DFT results

When RuCd2 in I4/mcm is calculated with optB86b-vdW, the density of states within about 0.4 eV of the Fermi level is 0.663 states/eV per atom. When MgY3Si2 in P4/mmm is calculated with r2SCAN meta-GGA, the density of states within about 0.4 eV of the Fermi level is 0.776 states/eV per atom and the highest zone-centre vibration of the computed cell is 237.1 cm⁻¹. When GdCo2Si2 in I4/mmm is calculated with r2SCAN meta-GGA, the density of states within about 0.4 eV of the Fermi level is 0.493 states/eV per atom, the highest zone-centre vibration of the computed cell is 399.9 cm⁻¹ and the largest spin moment on one atom is 7.171 μB. When Ti3Sn2S5Se5 in P3m1 (at 6 GPa) is calculated with HSE06+D3(BJ), the density of states within about 0.4 eV of the Fermi level is 0.124 states/eV per atom. When LaCo3B2 in P6/mmm is calculated with WC, the density of states within about 0.4 eV of the Fermi level is 0.615 states/eV per atom. When Cd2SnSiBi4 in I-4 is calculated with rSCAN, the density of states within about 0.4 eV of the Fermi level is 0.108 states/eV per atom. When Sc2HfIn3 in P4/mmm is calculated with HISS (remark: doubtful: the cells may be in different spin or electronic states, so their differences needn't come from the stated change), the density of states within about 0.4 eV of the Fermi level is 0.614 states/eV per atom. When Si3As4 in Fd-3m is calculated with LAK, the density of states within about 0.4 eV of the Fermi level is 0.364 states/eV per atom. We ran HSE06 hybrid DFT on ZrMoSe4 in Pmmn and found that its density of states within about 0.4 eV of the Fermi level is 0.357 states/eV per atom. When Nb2RuZn in P4/mmm is calculated with r2SCAN+SOC, the density of states within about 0.4 eV of the Fermi level is 0.727 states/eV per atom. When NiCuSn4 in P4/mmm is calculated with HISS, the density of states within about 0.4 eV of the Fermi level is 0.314 states/eV per atom. When SnPb3Ge4Si4 in P1 is calculated with vdW-DF2, the density of states within about 0.4 eV of the Fermi level is 0.113 states/eV per atom. We ran HSE06 hybrid DFT on PbGeTe3 in P-31m and found that its density of states within about 0.4 eV of the Fermi level is 0.404 states/eV per atom. When FeNi5 in P2/m is calculated with r2SCAN meta-GGA, the density of states within about 0.4 eV of the Fermi level is 0.758 states/eV per atom, the spin polarisation near the Fermi level is -64.58 % and the largest spin moment on one atom is 3.164 μB. We ran vdW-DF-cx on ordered ReS0.5Se1.5 in P-3m1 and found that its density of states within about 0.4 eV of the Fermi level is 0.579 states/eV per atom. We ran DFT-LDA on CaMg2Y3Te3Se3 in Cm and found that its density of states within about 0.4 eV of the Fermi level is 0.469 states/eV per atom. We ran r2SCAN meta-GGA on GeSi5C5Sn in P3m1 (biaxially strained by +0.8% in the (0001) plane) and found that its density of states within about 0.4 eV of the Fermi level is 0.098 states/eV per atom, its energy relative to the unstrained cell is 2.056 meV/atom and its mean in-plane stress, positive in tension is 3.123 GPa. When Ga2Al3Se8 in C2/m is calculated with DFT (PBEsol), the density of states within about 0.4 eV of the Fermi level is 0.273 states/eV per atom, the shear modulus (Hill average) is 29.29 GPa, the Young's modulus (Hill average) is 76.42 GPa, the Poisson's ratio (Hill average) is 0.304, the longitudinal speed of sound in a polycrystal is 4.550 km/s and the transverse speed of sound in a polycrystal is 2.412 km/s. When W3MoGeSi7 in P4mm is calculated with DFT (PBEsol), the density of states within about 0.4 eV of the Fermi level is 0.128 states/eV per atom, the shear modulus (Hill average) is 189.1 GPa, the Young's modulus (Hill average) is 442.3 GPa, the elastic constant C11 is 418.8 GPa, the elastic constant C12 is 129.7 GPa and the elastic constant C13 is 99.13 GPa. When NbS in Pnma (on the lattice of VS) is calculated with HSE06 hybrid DFT, the density of states within about 0.4 eV of the Fermi level is 0.370 states/eV per atom. When TiC in Immm (on the lattice of TiB) is calculated with DFT-LDA, the density of states within about 0.4 eV of the Fermi level is 0.174 states/eV per atom. We ran rVV10 on Sn2PbGeSe8 in P2/m (+4.5% shear strain between [100] and [010]) and found that its density of states within about 0.4 eV of the Fermi level is 0.556 states/eV per atom, its energy relative to the unstrained cell is 3.389 meV/atom and its shear stress is 0.890 GPa. When Ba2MgZnAl in Cm is calculated with r2SCAN meta-GGA, the density of states within about 0.4 eV of the Fermi level is 0.671 states/eV per atom, the highest zone-centre vibration of the computed cell is 279.6 cm⁻¹ and the energy of mixing from Ba2Zn2Al and Ba2Mg2Al in the Immm structure is 19.46 meV/atom. When ZrTa2Rh9 in P-3m1 is calculated with WC, the density of states within about 0.4 eV of the Fermi level is 0.700 states/eV per atom. We ran HSE06 hybrid DFT on ordered WS0.5Se1.5 in P-3m1 and found that its density of states within about 0.4 eV of the Fermi level is 0.353 states/eV per atom. When Co6Zn3Si2Ge in Cmmm (biaxially strained by -2% in the (001) plane) is calculated with r2SCAN meta-GGA, the density of states within about 0.4 eV of the Fermi level is 0.490 states/eV per atom, the energy relative to the unstrained cell is 2.504 meV/atom and the mean in-plane stress, positive in tension is -2.245 GPa. We ran HISS on LaYBi2 in C2/m and found that its density of states within about 0.4 eV of the Fermi level is 0.086 states/eV per atom. We ran r2SCAN+rVV10 on Hf6VMoSi4 in C2/m (remark: doubtful: the average over energy may be far from the value at the Fermi level itself, and can even change the other way) and found that its density of states within about 0.4 eV of the Fermi level is 0.608 states/eV per atom. When GeTe2 in P-3m1 is calculated with DFT-LDA, the density of states within about 0.4 eV of the Fermi level is 0.591 states/eV per atom. We ran r2SCAN meta-GGA on Fe9AlZn2 in P-3m1 and found that its density of states within about 0.4 eV of the Fermi level is 0.595 states/eV per atom, its spin polarisation near the Fermi level is -65.34 %, its highest zone-centre vibration of the computed cell is 364.6 cm⁻¹, its largest spin moment on one atom is 2.682 μB and its energy of mixing from Fe3Zn and Fe3Al in the Pm-3m structure is -2.691 meV/atom. We ran vdW-DF-cx on Ba6SrCa2Zn3 in Cmm2 and found that its density of states within about 0.4 eV of the Fermi level is 1.201 states/eV per atom. When SnWPt2S4Se4 in C2/m is calculated with rVV10, the density of states within about 0.4 eV of the Fermi level is 0.331 states/eV per atom, the shear modulus (Hill average) is 26.39 GPa, the Young's modulus (Hill average) is 66.42 GPa, the highest zone-centre vibration of the computed cell is 336.1 cm⁻¹ and the Poisson's ratio (Hill average) is 0.259.